Calculated properties

Ru4NbTaSc2 (No. 129), 2:2 superlattice
functional: PBEsol
volumetric mass density: 10.26 g/cm³
average distance from each atom to its closest neighbor: 2.720 Å
unit-cell edge length a: 4.445 Å
unit-cell edge length c: 12.59 Å
mean separation ⟨d⟩ between tantalum and its 8 closest neighbors: 2.721 Å
mean separation ⟨d⟩ between niobium and its 8 closest neighbors: 2.725 Å

SnTiSe4 (No. 156)
functional: PBE+D3(BJ)
volumetric mass density: 5.689 g/cm³
average distance from each atom to its closest neighbor: 2.636 Å
unit-cell edge length a: 3.680 Å
unit-cell edge length c: 12.01 Å
mean separation ⟨d⟩ between selenium and its 3 closest neighbors: 2.637 Å

Ca2Sr2As2O (No. 139), 1:1 superlattice
functional: r2SCAN
volumetric mass density: 3.875 g/cm³
average distance from each atom to its closest neighbor: 2.637 Å
unit-cell edge length a: 4.805 Å
unit-cell edge length c: 15.63 Å
mean separation ⟨d⟩ between strontium and its 2 closest neighbors: 2.403 Å
mean separation ⟨d⟩ between calcium and its 2 closest neighbors: 2.812 Å

Li2CuAgF4 (P-6m2), 1 + 1 superlattice
functional: PBEsol
volumetric mass density: 5.400 g/cm³
average distance from each atom to its closest neighbor: 2.085 Å
unit-cell edge length a: 2.887 Å
unit-cell edge length c: 11.13 Å
mean separation ⟨d⟩ between silver and its 6 closest neighbors: 2.486 Å
mean separation ⟨d⟩ between copper and its 6 closest neighbors: 2.238 Å

SnIn5AgCu (No. 99), 1:1 superlattice
functional: r2SCAN
volumetric mass density: 7.888 g/cm³
average distance from each atom to its closest neighbor: 2.992 Å
unit-cell edge length a: 3.189 Å
unit-cell edge length c: 17.89 Å
mean separation ⟨d⟩ between copper and its 12 closest neighbors: 2.946 Å
mean separation ⟨d⟩ between silver and its 12 closest neighbors: 3.089 Å

Pd2PtNiSi4 (No. 6), 1:1 superlattice
functional: PBE
volumetric mass density: 8.312 g/cm³
average distance from each atom to its closest neighbor: 2.396 Å
unit-cell edge length a: 5.521 Å
unit-cell edge length b: 3.496 Å
unit-cell edge length c: 5.993 Å
angle β between the conventional lattice vectors a and c: 90.27 deg

calcium bromide chloride (No. 216), 1:1 superlattice
functional: r2SCAN
volumetric mass density: 3.106 g/cm³
average distance from each atom to its closest neighbor: 2.999 Å
unit-cell edge length a: 6.927 Å
mean separation ⟨d⟩ between chlorine and its 4 closest neighbors: 2.999 Å
mean separation ⟨d⟩ between bromine and its 4 closest neighbors: 2.999 Å

PtNiZr2Ge2 (No. 115), 1:1 superlattice
functional: PBEsol
volumetric mass density: 9.011 g/cm³
average distance from each atom to its closest neighbor: 2.558 Å
unit-cell edge length a: 4.214 Å
unit-cell edge length c: 6.034 Å
mean separation ⟨d⟩ between platinum and its 8 closest neighbors: 2.635 Å
mean separation ⟨d⟩ between nickel and its 8 closest neighbors: 2.549 Å

TaBaO3 (No. 221)
functional: PBEsol
volumetric mass density: 8.969 g/cm³
average distance from each atom to its closest neighbor: 2.208 Å
unit-cell edge length a: 4.078 Å
mean separation ⟨d⟩ between tantalum and its 6 closest neighbors: 2.039 Å

CrTiN2 (No. 129), 4:4 superlattice
functional: PBEsol
remark: not the ground state
volumetric mass density: 5.979 g/cm³
average distance from each atom to its closest neighbor: 2.029 Å
unit-cell edge length a: 2.934 Å
unit-cell edge length c: 16.50 Å
mean separation ⟨d⟩ between titanium and its 6 closest neighbors: 2.087 Å
mean separation ⟨d⟩ between chromium and its 6 closest neighbors: 2.056 Å

NiPtCoFe (No. 47)
functional: PBE
volumetric mass density: 12.28 g/cm³
average distance from each atom to its closest neighbor: 2.581 Å
unit-cell edge length a: 3.640 Å
unit-cell edge length b: 3.659 Å
unit-cell edge length c: 3.741 Å
mean separation ⟨d⟩ between iron and its 12 closest neighbors: 2.602 Å

InAlGa2As2Sb2 (No. 6), 3:3 superlattice
functional: PBEsol
volumetric mass density: 5.203 g/cm³
average distance from each atom to its closest neighbor: 2.521 Å
unit-cell edge length a: 7.325 Å
unit-cell edge length b: 4.250 Å
unit-cell edge length c: 20.75 Å
angle β between the conventional lattice vectors a and c: 90.11 deg

NiCoSi4 (No. 123), 1:1 superlattice
functional: PBE
volumetric mass density: 4.894 g/cm³
average distance from each atom to its closest neighbor: 2.323 Å
unit-cell edge length a: 3.813 Å
unit-cell edge length c: 5.368 Å
mean separation ⟨d⟩ between nickel and its 8 closest neighbors: 2.344 Å
mean separation ⟨d⟩ between cobalt and its 8 closest neighbors: 2.318 Å

Bi4Mg4SrBa (No. 164), 2:2 superlattice
functional: PBE
volumetric mass density: 5.684 g/cm³
average distance from each atom to its closest neighbor: 3.089 Å
unit-cell edge length a: 4.887 Å
unit-cell edge length c: 32.71 Å
mean separation ⟨d⟩ between barium and its 6 closest neighbors: 3.590 Å
mean separation ⟨d⟩ between strontium and its 6 closest neighbors: 3.468 Å

AlGaScInO6 (No. 146), 2:2 superlattice
functional: LDA
volumetric mass density: 5.655 g/cm³
average distance from each atom to its closest neighbor: 1.946 Å
unit-cell edge length a: 5.110 Å
unit-cell edge length c: 27.46 Å
mean separation ⟨d⟩ between gallium and its 6 closest neighbors: 2.017 Å
mean separation ⟨d⟩ between scandium and its 6 closest neighbors: 2.088 Å

Sn2Ge2TeSSe2 (No. 6), 3:3 superlattice
functional: rev-vdW-DF2
volumetric mass density: 5.591 g/cm³
average distance from each atom to its closest neighbor: 2.671 Å
unit-cell edge length a: 4.542 Å
unit-cell edge length b: 4.049 Å
unit-cell edge length c: 33.92 Å
angle β between the conventional lattice vectors a and c: 90.08 deg

Sn2BiLiO6 (No. 146)
functional: r2SCAN
volumetric mass density: 7.261 g/cm³
average distance from each atom to its closest neighbor: 2.090 Å
unit-cell edge length a: 5.572 Å
unit-cell edge length c: 14.02 Å
mean separation ⟨d⟩ between tin and its 3 closest neighbors: 2.038 Å

lanthanum yttriate (No. 164), 2:2 superlattice
functional: PBEsol
volumetric mass density: 6.279 g/cm³
average distance from each atom to its closest neighbor: 2.338 Å
unit-cell edge length a: 3.783 Å
unit-cell edge length c: 11.77 Å
mean separation ⟨d⟩ between lanthanum and its 7 closest neighbors: 2.479 Å
mean separation ⟨d⟩ between yttrium and its 7 closest neighbors: 2.391 Å

Cd2ZnMgO4 (No. 8), 1:1 superlattice
functional: PBE
volumetric mass density: 5.421 g/cm³
average distance from each atom to its closest neighbor: 2.052 Å
unit-cell edge length a: 12.48 Å
unit-cell edge length b: 3.466 Å
unit-cell edge length c: 6.064 Å
angle β between the conventional lattice vectors a and c: 117.9 deg

Sn2CdMnN2P2 (No. 156), 1:1 superlattice
functional: PBEsol
volumetric mass density: 5.779 g/cm³
average distance from each atom to its closest neighbor: 2.155 Å
unit-cell edge length a: 3.334 Å
unit-cell edge length c: 14.77 Å
average distance from Mn to the nearest atom: 1.847 Å
average distance from Cd to the nearest atom: 2.235 Å

chalcopyrite silver selenogallate
functional: PBEsol
volumetric mass density: 5.696 g/cm³
average distance from each atom to its closest neighbor: 2.477 Å
unit-cell edge length a: 5.924 Å
unit-cell edge length c: 11.15 Å
mean separation ⟨d⟩ between selenium and its 4 closest neighbors: 2.518 Å
measured: density = 5.84 g/cm³ (chalcopyrite, X-ray), a = 5.985, c = 10.9 Å (chalcopyrite, 298 K)

SnIn (No. 156), 4:4 superlattice
functional: r2SCAN
volumetric mass density: 7.220 g/cm³
average distance from each atom to its closest neighbor: 3.313 Å
unit-cell edge length a: 3.396 Å
unit-cell edge length c: 21.51 Å
mean separation ⟨d⟩ between indium and its 12 closest neighbors: 3.354 Å
mean separation ⟨d⟩ between tin and its 12 closest neighbors: 3.370 Å

NaLiTaNbO6 (R3), 1 + 1 superlattice
functional: r2SCAN
volumetric mass density: 5.865 g/cm³
average distance from each atom to its closest neighbor: 1.967 Å
unit-cell edge length a: 5.326 Å
unit-cell edge length c: 13.82 Å
mean separation ⟨d⟩ between lithium and its 6 closest neighbors: 2.202 Å
mean separation ⟨d⟩ between sodium and its 6 closest neighbors: 2.382 Å

GaAlP2O8 (No. 5), 2:2 superlattice
functional: LDA
volumetric mass density: 2.898 g/cm³
average distance from each atom to its closest neighbor: 1.571 Å
unit-cell edge length a: 6.928 Å
unit-cell edge length b: 6.945 Å
unit-cell edge length c: 13.65 Å
angle β between the conventional lattice vectors a and c: 90.02 deg